DFT results

| Crystal | Space group | System | Theory | Remark | E_f [eV atom⁻¹] | expt. |
|---|---|---|---|---|---|---|
| Ba₈CuGa₂ | C2/m | - | r2SCAN | - | -0.15 | - |
| V₅RuFe₄ | P4/mmm | - | r2SCAN | doubtful | -0.11 | - |
| CsHg2InSe4 | I222 | - | r2SCAN | - | -0.71 | - |
| TaAu₅ | P-62m | - | PET-OMAD-S (machine-learned potential) | - | -0.10 | - |
| ZrV₃C₄ | R-3m | - | PET-MAD-S 1.6 (machine-learned potential) | - | -0.64 | - |
| Cs2LiSb | Cmcm | - | r2SCAN | - | -0.63 | - |
| Hf5ScMn2Ru4 | I4/mmm | - | PBEsol | - | -0.56 | - |
| Sc₂RuBi | P4/mmm | - | r²SCAN+SOC | - | -0.58 | - |
| cadmium germanium nitride | Pna2₁ | - | r2SCAN | - | -0.10 | - |
| SrAuAs | I4₁md | - | BEEF-vdW | doubtful: it includes the strain energy of another functional's geometry | -0.84 | - |
| IrAuSn₄ | P4/mmm | - | PET-OMat-S (machine-learned potential) | - | -0.22 | - |
| RhWO5 | Pmma | - | r2SCAN | - | -1.53 | - |
| Sr₃Al₂Si₂ | Immm | - | PBEsol | - | -0.42 | - |
| SrLa₄ | I4/mmm | - | r²SCAN+D3(BJ)+SOC | doubtful: it includes the strain energy of another functional's geometry | 0.06 | - |
| Nb₄Ru₅Ir | P-1 | - | PET-OMAD-S (machine-learned potential) | - | -0.23 | - |
| Cs₃Rb₂I₅ | C2/m | - | r²SCAN+rVV10+SOC | doubtful: it includes the strain energy of another functional's geometry | -1.93 | - |
| VPdS2 | P-6m2 | - | TM | doubtful: it includes the strain energy of another functional's geometry | -0.76 | - |
| Ag₃Te₂ | P-42₁m | - | r²SCAN+SOC | doubtful: it includes the strain energy of another functional's geometry | -0.07 | - |
| Ba₄MnCuSi₆ | Fmm2 | - | r2SCAN | not the ground state | -0.45 | - |
| Sn4GeS5Se5 | Cm | sheet, 1 layer | PET-OMat-S (machine-learned potential) | doubtful: it includes the strain energy of another functional's geometry | -0.29 | - |
| Zr₃Nb₂N₅ | C2/m | - | PET-OMat-S (machine-learned potential) | - | -1.48 | - |
| Cs₃NaTe₄ | Immm | - | PBEsol+D3 | doubtful: it includes the strain energy of another functional's geometry | -0.77 | - |
| MnCo₂Se₆ | C2/m | - | r²SCAN+rVV10 | - | -0.44 | - |
| Ca₂Mn₂CuNiAs₄ | I2₁2₁2₁ | - | N12 | doubtful: it includes the strain energy of another functional's geometry | -0.41 | - |
| MgHgZn₂TeSe₃ | Cm | - | PET-OMat-S+D3(BJ) (machine-learned potential) | - | -0.59 | - |
| Sn₅Si₃Ge₂ | Cm | - | TPSS | doubtful: it includes the strain energy of another functional's geometry | 0.13 | - |
| Cu₂AlGaSeTe₃ | Cm | - | BLYP+D3 | doubtful: it includes the strain energy of another functional's geometry | -0.37 | - |
| TaMo₂S₃Se₃ | Cm | nanosheet, 1 layer | r²SCAN+D3(BJ) | - | -0.88 | - |
| InAl₃PAs₃ | R3m | - | r²SCAN+SOC | doubtful: it includes the strain energy of another functional's geometry | -0.57 | - |
| molybdic oxide | Cc | - | N12 | doubtful | -1.90 | MoO3 (Pnma): formation enthalpy = -756 kJ/mol, or -1.96 eV/atom (298 K) |
| lanthanum scandium oxide | R-3 | - | r2SCAN | - | -3.70 | - |
| C14 Mg2Lu | P63/mmc | - | PET-OMAD-S (machine-learned potential) | - | -0.02 | - |